Calculated properties

Co3Pd [P-6m2] / r2SCAN / energy of formation 0.1 eV per atom
orthorhombic Ga2AgBaSi [Imm2, No. 44] / r2SCAN / volume 22 Å³ per atom
rhombohedral PuNp3Rb4Se8 [R-3m, No. 166] / r2SCAN+rVV10 / nearest neighbours (Pu–Se) 2.95 Å / nearest neighbours (Np–Se) 2.96 Å / nearest neighbours (Rb–Se) 3.43 Å
monoclinic CoMnCe2Sb2O2 [Pm, No. 6] / r2SCAN / largest spin moment within a sphere 3.86 μB